DFT results

* Pt in Fm-3m, S interstitial, p(H2S) = p(H2) = 1 bar, assuming no compound formation: PBEsol on rescaled r²SCAN geometries (remark: not checked against measurements; run without spin, though r2SCAN would give the crystal moments; the small cell strains the interstitial, raising its energy) log10 of the solubility in S atoms per host atom (100 °C) -41.7, log10 of the solubility in S atoms per host atom (400 °C) -24.3, log10 of the solubility in S atoms per host atom (800 °C) -16.1